| formula | space group | functional | remark | energy relative to the P2/c structure [meV/atom] |
|---|---|---|---|---|
| ordered Si0.5Sn0.5 | P6_3/mmc, #194 | LDA | doubtful: it includes the strain energy of another functional's geometry | 102.5 |
| CoFe | R-3m, #166 | r²SCAN | doubtful: it includes the strain energy of another functional's geometry | 127.5 |
| LiNbO3-type zinc tin trioxide | - | MACE-MPA-0 (machine-learned potential) | - | -141.3 |